Computed values

Formula; Symmetry; Case; Method; Result
HfS2; -; sheet, +1.5% biaxial strain in its plane; DFT-r2SCAN; "average nearest-neighbor distance 2.560 Å; thickness between the outermost atoms 2.820 Å; shortest Hf–neighbor distance in the first coordination shell 2.560 Å; longest Hf bond length in the first coordination shell 2.560 Å"
Pb2HfRuO6; Fm-3m; +2.25% [110] uniaxial strain, lateral dimensions fixed; DFT-PBEsol; "average nearest-neighbor distance 2.140 Å; shortest Ru–neighbor distance in the first coordination shell 1.964 Å; longest Ru bond length in the first coordination shell 1.984 Å"
Fe3Co2; C2/m; (010) in-plane biaxial strain of +2%, no out-of-plane cell relaxation; DFT-PBE; "average nearest-neighbor distance 2.481 Å; shortest Co–neighbor distance in the first coordination shell 2.480 Å; longest Co bond length in the first coordination shell 2.509 Å"
NiOCl; -; sheet; DFT (LDA); "average nearest-neighbor distance 1.993 Å; thickness between the outermost atoms 4.831 Å; length of lattice vector a 3.032 Å; b-axis length 3.691 Å; average distance from the Ni site to its 4 nearest neighbors 1.930 Å"
HfSnSe4; -; nanosheet; DFT-PBEsol; "average nearest-neighbor distance 2.674 Å; thickness between the outermost atoms 3.170 Å; length of lattice vector a 3.728 Å; b-axis length 6.613 Å; average distance from the Sn site to its 6 nearest neighbors 2.716 Å"
wurtzite gallium phosphide; -; strained +5.4% in shear between [0001] and [11-20]; DFT-PBEsol; "average nearest-neighbor distance 2.341 Å; shortest P–neighbor distance in the first coordination shell 2.341 Å; longest P bond length in the first coordination shell 2.366 Å"
ZrMo2NbN4; Cmmm; using the ZrTi2NbN4 cell parameters; DFT-PBEsol; "average nearest-neighbor distance 2.158 Å; average distance from the Mo site to its 6 nearest neighbors 2.175 Å"
HfSnP2Cl2; Pm; using the HfSnP2Br2 cell parameters; PBE+D3(BJ); "average nearest-neighbor distance 2.523 Å; mean first-shell distance at the Cl site 2.578 Å"